Simulation summary

DFT-PBEsol predicts that a zirconium atom occupying a vanadium lattice site (Zr_V) in gadolinium vanadate (I41/amd, tetragonal) (25% Zr substitution) has a net spin magnetization integrated over the cell of 27 Bohr magnetons and a maximum local spin moment of 6.875 Bohr magnetons.